Relaxed structures from a DFT study of interstitial As in HfZrO4 (P-1)

They can include metastable forms and reference structures, such as a clean host or a free molecule. Learned potentials proposed many of the starting structures, and made any amorphous part.

A periodic cell (AsHf12O48Zr12, charge -1), relaxed in r2SCAN with forces of up to 0.39 eV/Å left:
73
Lattice="-6.0065 5.1987 -5.2178 -6.0416 -5.2094 -5.2139 -3.3502 0.0228 10.493" pbc="T T T"
O -8.595 -0.895 -7.022
Zr -10.285 0.212 -6.697
Hf -7.593 -2.515 -6.37
Hf -7.338 2.778 -6.29
O -9.096 1.746 -6.017
O -10.937 -1.304 -5.303
O -6.348 1.255 -5.155
O -6.301 -4.041 -5.062
O -11.396 1.289 -5.07
O -8.239 -1.727 -4.441
O -8.149 3.491 -4.421
Hf -4.8 -2.908 -4.125
Hf -9.837 2.394 -4.111
Hf -9.866 -2.869 -4.013
Zr -6.938 -0.268 -3.797
Zr -12.053 -0.227 -3.684
O -8.649 0.898 -3.43
O -5.36 -1.395 -2.758
O -10.478 -1.354 -2.681
O -5.364 3.821 -2.685
O -5.877 -3.883 -2.464
O -5.776 1.305 -2.508
O -10.947 1.382 -2.448
O -7.679 -0.915 -1.897
O -12.761 -0.902 -1.802
O -2.512 -0.87 -1.825
O -7.669 4.268 -1.742
Zr -9.358 0.236 -1.511
Zr -4.21 0.266 -1.51
Zr -14.445 0.177 -1.378
Hf -6.474 -2.356 -1.125
Hf -6.455 2.796 -1.051
Hf -11.576 -2.345 -1.028
O -8.153 1.699 -0.75
O -8.126 -3.497 -0.733
O -2.98 1.463 -0.441
O -4.897 -1.271 -0.107
O -10.039 -1.221 -0.114
O -10.503 1.311 0.136
O -5.395 1.293 0.145
O -7.287 -1.581 0.609
O -12.434 -1.594 0.745
O -7.221 3.477 0.827
Hf -8.839 -2.76 1.143
Hf -8.943 2.391 1.134
Zr -6.044 -0.253 1.524
Zr -11.223 -0.178 1.508
Zr -0.935 -0.257 1.562
O -7.711 -4.284 1.862
O -12.967 0.851 1.887
O -7.753 0.898 1.867
O -2.606 0.917 1.988
O -9.71 -1.349 2.442
O -4.474 -1.316 2.559
O -9.492 3.829 2.604
O -10.127 1.367 2.735
O -4.975 1.332 2.826
O -9.904 -3.85 2.864
O -7.007 -1.297 3.075
Zr -8.602 0.065 3.631
Zr -3.343 0.235 3.822
Hf -5.618 -2.356 4.193
O -7.26 -3.545 4.546
O -7.301 1.794 4.477
O -9.356 -1.451 5.049
O -4.003 -1.266 5.21
O -9.13 3.882 5.211
O -4.354 1.412 5.448
As -6.968 -0.038 5.517
O -6.348 -1.883 6.194
Hf -7.989 2.387 6.409
Zr -4.974 -0.053 6.945
O -6.421 1.647 7.662

A periodic cell (AsHf12O48Zr12, charge +2, atomic moments summing to 0.8 μB), relaxed in r2SCAN with forces of up to 0.18 eV/Å left:
73
Lattice="-6.0065 5.1987 -5.2178 -6.0416 -5.2094 -5.2139 -3.3502 0.0228 10.493" pbc="T T T"
O -8.554 -0.867 -7.026
Zr -10.341 0.094 -6.703
Hf -7.43 -2.392 -6.341
O -9.017 1.686 -6.027
O -10.938 -1.308 -5.288
O -6.371 -3.961 -5.157
O -11.36 1.263 -5.108
O -6.191 1.279 -5.062
O -8.109 -1.762 -4.399
O -8.044 3.413 -4.404
Hf -4.957 -2.787 -4.27
Hf -9.835 -2.823 -4.093
Hf -9.831 2.403 -4.105
Zr -12.046 -0.221 -3.667
Zr -6.975 -0.197 -3.686
O -8.676 0.886 -3.41
O -10.46 -1.353 -2.693
O -5.405 -1.321 -2.746
O -5.303 3.84 -2.685
O -5.849 -3.857 -2.523
O -10.97 1.368 -2.462
O -5.822 1.369 -2.472
O -7.655 -0.855 -1.766
O -7.612 4.332 -1.76
O -12.744 -0.841 -1.731
O -2.476 -0.818 -1.721
Zr -14.468 0.242 -1.484
Zr -9.381 0.227 -1.48
Zr -4.279 0.257 -1.485
Hf -6.483 -2.382 -1.082
Hf -6.484 2.793 -1.043
O -8.183 -3.456 -0.794
O -8.205 1.753 -0.765
O -3.096 1.777 -0.816
O -10.004 -1.266 -0.078
O -4.866 -1.294 -0.122
O -5.377 1.272 0.142
O -10.519 1.297 0.188
O -7.182 -1.748 0.824
O -12.292 -1.756 0.88
O -7.2 3.46 0.858
Hf -8.901 -2.793 1.107
Hf -8.9 2.39 1.146
Zr -11.084 -0.26 1.55
Zr -6.004 -0.22 1.538
Zr -0.919 -0.23 1.549
O -7.771 -4.326 1.824
O -12.892 0.857 1.8
O -7.726 0.863 1.826
O -2.639 0.851 1.798
O -9.559 -1.364 2.535
O -4.413 -1.361 2.527
O -9.525 3.863 2.587
O -10.08 -3.83 2.749
As -12.338 2.576 2.653
O -9.964 1.32 2.813
O -4.924 1.359 2.759
O -6.711 -0.88 3.462
Zr -3.341 0.226 3.735
Zr -8.406 0.213 3.751
Hf -5.558 -2.391 4.17
Hf -5.549 2.83 4.159
Hf -10.434 2.818 4.324
O -7.342 -3.406 4.467
O -7.274 1.774 4.465
O -9.2 -1.258 5.126
O -4.029 -1.26 5.178
O -9.018 3.979 5.222
O -4.449 1.313 5.356
O -6.395 -1.663 6.063
Hf -7.961 2.403 6.406
Zr -5.056 -0.096 6.778
O -6.833 0.883 7.087
